Calculated properties

When a (101) slab of tetragonal vanadium sulfide (V5S4) (space group I4/m) (8.8 Å thick layer) is calculated with DFT-HSE06, the density of states within about 0.2 eV of the Fermi energy is 0.359 states/eV per atom.
We ran AM05 on a (001) slab of tetragonal Ag2Al intermetallic (space group P4/nmm) (12.0 Å thick layer) and found that its density of states within about 0.2 eV of the Fermi energy is 0.416 states/eV per atom.